We ran HISS on substitutional Zn (ZnSi) in silicon (total spin moment of 2 μB in the 0 charge state and 1 μB in the -1 charge state) (remark: the spin is unsure; such values missed their lab check) and found that its reorganization energy in charge state 0, from the optimized geometry of charge state -1 is 0.15 eV, its Huang–Rhys factor on the q = 0 potential energy surface, starting from the q = -1 structure is 7.4, its effective phonon energy at charge 0, 0/-1 configuration coordinate is 20 meV, its reorganization energy in charge state -1, from the optimized geometry of charge state 0 is 0.20 eV, its Huang–Rhys factor on the q = -1 potential energy surface, starting from the q = 0 structure is 7.7 and its effective phonon energy at charge -1, 0/-1 configuration coordinate is 26 meV. We ran DFT-r2SCAN on an O atom (bonded to 3 In and 1 Zn; 3.14 Å from the defect) at an O vacancy holding one H (charge +1; as H on metal; the missing O was bonded to 2 In and 1 Zn; nearest metals In at 2.0 Å, In at 2.2 Å, Zn at 2.6 Å, Ga at 3.4 Å and Ga at 3.6 Å) in InGaZnO4 in the amorphous state (remark: such values missed their lab check; a learned potential made the glass; includes a lasting rearrangement of the glass) and found that its ¹⁷O C_Q is -0.97 MHz and its electric field gradient asymmetry parameter is 0.21. When an O atom (bonded to 2 In and 1 Ga; 3.03 Å from the defect) at an O vacancy (charge 0; the missing O was bonded to 2 In, 1 Ga and 1 Zn; nearest metals In at 1.4 Å, Ga at 1.6 Å, In at 2.5 Å, Zn at 2.6 Å and Ga at 3.7 Å) in a-InGaZnO (In:Ga:Zn = 1:3:2) is calculated with DFT-r2SCAN (remark: not checked against measurements; a learned potential made the glass; with the core hole its sign may differ), the initial-state oxygen 1s core-electron binding energy minus its mean value in the film without defects is 0.04 eV and the O 1s BE shift (initial state only, same atom, defective minus pristine) is -0.01 eV. We ran PBE0-D3(BJ)//ωB97X-D3(BJ) on the gas-phase dissociative electron attachment e⁻ + TaCl4(dmp) → TaCl3(dmp) + Cl⁻ (dmp: 3-dimethylaminopropyl) (remark: not checked against measurements) and found that its thermodynamic threshold energy at 0 K is 0.28 eV. When the reaction Pt(MeCp)(CH3)3* → Pt(CH3)3* + (MeCp)* on Pt(111) is calculated with RPBE//rev-vdW-DF2 (remark: this method puts whole depositions too far uphill), the ΔrE for separately adsorbed species is -1.66 eV. We ran transition-state theory on optB88-vdW//r2SCAN+rVV10 on the reaction aniline → NHPh* + H* (by N-H scission) on hydroxylated monoclinic HfO2(-111) surface with 2.3 terminal and 2.3 bridging OH groups per nm² (1.31 nm² supercell, gas pressure 10 Pa) (remark: r2SCAN+rVV10 missed its lab check on sticking probabilities; the adsorbed and transition states count from slightly different forms of the surface; the product can fall back, so it assumes a further step that takes 1 s; the reference surface relaxed to a lower form; the surface rearranged as it relaxed; with estimated vibrations) and found that its common logarithm of the net per-site reaction rate in s⁻¹ at 150 °C, competition from other reactions ignored is -8.0, its common logarithm of the net per-site reaction rate in s⁻¹ at 250 °C, competition from other reactions ignored is -6.4, its common logarithm of the net per-site reaction rate in s⁻¹ at 350 °C, competition from other reactions ignored is -6.6 and its common logarithm of the net per-site reaction rate in s⁻¹ at 450 °C, competition from other reactions ignored is -7.4. When the reaction CH3NHCH2C* → CH3NHCHC* + H* on Ni(111) is calculated with RPBE//rev-vdW-DF2 (remark: not checked against measurements), the ΔrE for separately adsorbed species is 0.02 eV. We ran rev-vdW-DF2 on the dissociation of SiH4* into SiH3* and H* on the Si-terminated C54 TiSi2(111) surface precovered with 17.6 Ti atoms/nm² (slab cell with a surface area of 1.36 nm²) (remark: this method missed its lab check on clean surfaces' barriers; the program warned about an electronic state; an adsorbed state may be short-lived; the saddle is mainly another motion than the bond's breaking) and found that its reverse reaction barrier with respect to separately adsorbed products is 2.55 eV. When one Ag atom on free-standing monolayer 1H-MoS2 with a 21.8° tilt boundary of pentagons and heptagons, with Mo-Mo bonds is calculated with r2SCAN+rVV10 (remark: not checked against measurements), the barrier to cross the sheet from its landing position is 2.76 eV. When a Ta atom occupying a Ge lattice site (TaGe) in cristobalite-like germanium diselenide in I-42d, no. 122 is calculated with r2SCAN+rVV10, the nearest-neighbour distance dNN of Ta (neighbour: Se), charge -2 is 2.44 Å and the Ta displacement from the ideal lattice site, charge state -2 is 0.42 Å. We ran r2SCAN ΔSCF on r2SCAN+rVV10 geometries on an O atom (bonded to C, and to Co of the surface) of intact adsorbed HCOOH on bare Co(0001) (coverage 1.19 per nm²) and found that its BE(O 1s) relative to the Fermi edge with single-line experimental calibration is 532.05 eV. We ran r2SCAN+rVV10 on a Cr atom (in C5CrO5; bonded to 5 C and O) of reacted Cr(CO)6 (split into C5CrO5 (on Al and Ni) and CO (on Ni)) on pristine NiAl(110) (1.08 nm⁻² coverage) (remark: other products may be lower) and found that its d_min(Cr–C) is 1.82 Å, its longest Cr–C bond is 2.12 Å, its d(Cr–O) is 2.22 Å and its vertical offset Δz from the highest non-H atom of the pre-adsorption surface is 2.3 Å.